hexagonal IrLu6Te2 (P-62m, no. 189) was studied in MACE-MPA-0 (machine-learned potential), where its formation energy equals -0.87 eV/atom.
Within r2SCAN+rVV10, Pt4SSe6Te (P1) is found to have an electronic DOS in a window of about ±0.4 eV centered on the Fermi energy of 0.228 states/eV per atom.
TiGa2Al3 (P-4m2) was studied in DFT-HSE06, where its volume per atom equals 16.8 Å³ per atom.
Within SCAN, trigonal Ga2BP3 (P3m1, no. 156) is found to have a calculated maximum gap around the Fermi energy of 1.171 eV and a calculated occupied-unoccupied gap of 1.171 eV.
The (110) surface of InAlS2 (C2/m) (10.1 Å film) was studied in DFT-r2SCAN (remark: doubtful: it includes the strain energy of another functional's geometry), where its surface formation energy equals 0.65 J/m2.
Within DFT-r2SCAN, the neutral Ag_{Pt} defect (next to 2 Ag, 2 Hf and 8 Pt) in tetragonal AgPt6Hf (P4/mmm, no. 123) (32-atom cell) is found to have an electronic DOS in a window of about ±0.4 eV centered on the Fermi energy of 0.702 states/eV per atom.
The (001) surface of Fe4PdNi7 (P-1) (6.1 Å film) was studied in DFT-HSE06, where its work function equals 4.86 eV.
monoclinic MoTa4Se10 (Cm, no. 8) was studied in HSE06+D3(BJ), where its electronic DOS in a window of about ±0.4 eV centered on the Fermi energy equals 0.437 states/eV per atom.
orthorhombic RuW5Ta6 (Immm, no. 71) was studied in DFT-PBEsol, where its elastic Debye temperature θD equals 327.6 K.
Within DFT (LDA), the (010) facet of monoclinic AuLiP2 (C2/m, no. 12) (4.8 Å film) (remark: doubtful: it includes the strain energy of another functional's geometry) is found to have a surface formation energy of 0.61 J/m2.
Within HSE06+BSE, a sheet of HfSe2 (R-3m) (2 layers) is found to have an Eb (lowest direct exciton) of 0.366 eV and a first bright exciton energy EX of 1.756 eV.
orthorhombic Ga5Cu2Ba (Immm, no. 71) was studied in r2SCAN+SOC (remark: doubtful: it includes the strain energy of another functional's geometry), where its formation energy equals -0.30 eV/atom.